Relaxed structures from a DFT study of C on O's site next to C on O's site in HfZrO4 (Pc); polar orthorhombic phase, Hf and Zr in alternate (001) planes, on the O site with 2 Hf and 2 Zr at a mean 2.19 Å and the O site with 2 Hf and 2 Zr at a mean 2.19 Å

They can include metastable forms, forms that only their symmetry keeps from distorting, and reference structures, such as a clean host or a free molecule. Many lattices were held, and may come from another functional. Learned potentials proposed many of the starting structures, and made any amorphous part.

A supercell with the defect (2 C, 24 Hf, 94 O and 24 Zr atoms, charge -1, net moment 1 μB), relaxed in HSE06:
144
Lattice="-5.2731 -10.1022 5.0861 -5.25 5.0511 -10.1482 5.2808 -5.0511 -10.1641" pbc="T T T"
Zr -0.129 -1.195 -17.78
O -1.372 -4.86 -16.564
O -1.394 0.175 -16.477
O -0.688 -2.195 -15.953
Hf -2.426 -6.234 -15.274
Hf 0.213 -3.879 -15.264
Hf -2.42 -1.202 -15.23
O -3.814 -5.306 -13.998
O -1.193 -4.857 -14.002
O -1.133 0.168 -13.956
O -3.708 -0.162 -13.94
O -4.491 -3 -13.509
O -4.57 -7.952 -13.408
O -1.958 -7.2 -13.435
O 0.723 -2.862 -13.45
O -1.906 -2.189 -13.416
Zr -2.782 -8.901 -12.695
Zr -5.404 -6.255 -12.686
Zr -0.171 -6.192 -12.693
Zr -2.765 -3.912 -12.724
Zr 2.488 -3.863 -12.699
Zr -0.117 -1.189 -12.684
Zr -2.704 1.195 -12.681
O -4.039 -10.284 -11.407
O -1.431 -9.917 -11.415
O -4.013 -5.242 -11.415
O 1.228 -5.224 -11.414
O -1.399 -4.852 -11.383
O 3.865 -4.834 -11.414
O -3.87 -0.176 -11.37
O -1.333 0.193 -11.399
O -3.382 -2.802 -10.966
O -3.345 -7.899 -10.866
O -5.976 -7.26 -10.867
O -0.726 -7.242 -10.896
O 1.912 -2.856 -10.876
O -0.7 -2.208 -10.859
O -3.313 2.214 -10.877
O -5.951 -2.235 -10.767
Hf -2.45 -11.276 -10.154
Hf -5.043 1.192 -10.238
Hf -5.066 -8.93 -10.142
Hf 0.167 -8.918 -10.139
Hf -2.429 -6.239 -10.133
Hf 2.832 -6.21 -10.145
Hf -5.045 -3.916 -10.113
Hf 0.202 -3.883 -10.119
Hf -2.394 -1.18 -10.137
O -6.468 0.207 -9.039
O -3.804 -10.274 -8.879
O -1.192 -9.925 -8.892
O -3.79 -5.229 -8.881
O 1.447 -5.228 -8.87
O -6.43 -4.874 -8.875
O 4.076 -4.87 -8.89
O -3.83 -0.192 -8.897
O -1.183 0.169 -8.88
O -1.177 -4.871 -8.815
O -1.912 -7.24 -8.355
O -7.192 -2.143 -8.367
O -4.564 2.167 -8.351
O -1.929 -12.273 -8.347
O -4.538 -7.92 -8.34
O 0.69 -7.929 -8.327
O -7.152 -7.225 -8.349
O 3.335 -7.217 -8.343
O -4.519 -2.889 -8.323
O 0.712 -2.869 -8.337
O -1.92 -2.193 -8.325
Zr 2.481 -8.926 -7.673
Zr -5.431 -1.178 -7.685
Zr -0.146 -11.294 -7.636
Zr -2.771 -8.912 -7.589
Zr -5.388 -6.237 -7.589
Zr 2.469 -3.869 -7.568
Zr -8.03 -3.823 -7.619
Zr -0.152 -1.202 -7.571
Zr -2.794 1.171 -7.624
Zr -0.143 -6.253 -7.549
Zr -2.764 -3.88 -7.535
O 1.247 -10.304 -6.382
O -4.041 -0.193 -6.352
O -4.015 -10.282 -6.321
O -1.4 -9.937 -6.343
O -9.305 -5.217 -6.326
O -4.054 -5.205 -6.349
O 1.216 -5.249 -6.29
O -6.681 -4.867 -6.337
O -1.404 0.184 -6.337
O -1.408 -4.883 -6.16
O -6.004 -2.201 -5.862
O -0.714 -12.298 -5.799
O -3.346 -7.885 -5.777
O 1.929 -7.926 -5.832
O -0.721 -7.293 -5.807
O -5.976 -7.238 -5.783
O -8.62 -2.858 -5.785
O 1.901 -2.864 -5.764
O -3.349 2.194 -5.812
O -3.351 -2.856 -5.746
O -0.721 -2.211 -5.747
Hf 0.173 -13.984 -5.077
Hf -2.443 -11.289 -5.063
Hf 0.194 -8.974 -5.111
Hf -5.063 -8.92 -5.055
Hf -7.723 -6.207 -5.069
Hf -5.122 -3.875 -5.112
Hf -2.445 -1.161 -5.061
Hf -2.409 -6.264 -4.917
Hf 0.163 -3.916 -4.928
O -3.829 -10.292 -3.802
O -1.182 -9.976 -3.827
O -9.103 -5.238 -3.802
O -3.909 -5.237 -3.832
O -6.497 -4.85 -3.813
O -3.846 -0.146 -3.824
O -1.188 0.232 -3.822
O -1.941 -12.299 -3.255
O -4.557 -7.917 -3.263
O -1.861 -7.353 -3.281
O -7.204 -7.231 -3.27
O -4.699 -2.791 -3.349
C -1.159 -4.795 -3.227
O 0.758 -2.816 -3.233
O -1.989 -2.036 -3.212
Zr -2.969 -3.749 -2.567
Zr -2.78 -8.942 -2.522
Zr -5.45 -6.233 -2.54
Zr -0.169 -1.158 -2.531
Zr 0.109 -6.396 -2.371
C -1.307 -4.869 -1.772
O -4.12 -5.19 -1.274
O -4.047 -10.29 -1.238
O -1.403 -9.932 -1.25
O -3.357 -7.872 -0.745
O -5.999 -7.239 -0.709
O -0.704 -2.138 -0.684
O -3.388 -2.824 -0.648
Hf -2.419 -6.143 -0.167
Hf -2.457 -11.289 0.019
Hf -5.074 -8.905 0.005
O -3.831 -5.228 1.212
O -3.813 -10.25 1.265
O -4.571 -7.92 1.811
